1. AlHTe (P2₁/c): r²SCAN+rVV10 energy above competing phases 7 meV/atom, cohesive energy 3.18 eV/atom
2. Mo₃N₄P (R3m): r²SCAN+rVV10 energy above competing phases -1 meV/atom, cohesive energy 5.73 eV/atom, states at Fermi level 0.17 per eV per atom
3. Fr4Sr3CaBi4 (Pm): r²SCAN+rVV10 energy above competing phases 32 meV/atom
4. Rh₃Te₈ (R-3): r2SCAN meta-GGA energy above competing phases -3 meV/atom
5. Ba₂O₃Sn (Pnma): r2SCAN meta-GGA energy above competing phases 0 meV/atom
6. B₅O₂₀Ta₃TiW (Imm2): HSE06 hybrid DFT energy above competing phases 32 meV/atom
7. AlRuTiV (F-43m): r2SCAN meta-GGA energy above competing phases 46 meV/atom, states at Fermi level 0.77 per eV per atom
8. AgCo₄Cu₅La₂ (Cmmm): r2SCAN meta-GGA energy above competing phases 80 meV/atom, states at Fermi level 0.50 per eV per atom